DFT results

When CaC2 (tetragonal, I4/mmm) is measured, the refractive index is 1.75 (at 589 nm, 298 K). When CaC2 (P-1) is calculated with GGA-PBEsol, the lowest optical phonon at the zone centre (negative if imaginary) is 239.0 cm⁻¹, the mean electronic relative permittivity is 4.176 and the long-wavelength refractive index (mean over directions) is 2.043.
We ran GW (G₀W₀@r2SCAN) on InAlO₃ (R3c, No. 161) (-1.5% biaxial strain parallel to (0001), zero out-of-plane strain) and found that its theoretical band gap is 4.75 eV.
We ran r²SCAN on Pb4Bi2O (I4/mmm) and found that its density is 10.17 g/cm³, its mean distance to the nearest neighbour is 2.776 Å, its lattice constant a is 4.964 Å, its lattice constant c is 16.74 Å and its mean distance from the Pb site to its first shell of neighbours is 2.558 Å.
When WMn₄Al (F4̄3m, No. 216) is calculated with r²SCAN (remark: doubtful), the bulk modulus is 224 GPa.
When WCu3 (Pmmn) (on the lattice of WNi3) is calculated with HSE, the theoretical band gap is 0.00 eV.
We ran r²SCAN on Sc₂InAgSe₄ (P2/m, No. 10) and found that its mean distance from the Ag site to its 6 nearest neighbours is 3.027 Å.
When Mn₂Au₃ (I4/mmm, No. 139) (+3% (001) biaxial strain) is calculated with DFT-LDA, the volume is 16.0 Å³ per atom.
We ran MACE-MPA-0 (machine-learned potential) on Fe₃Ni (R3̄m, No. 166) and found that its formation energy is 0.02 eV per atom.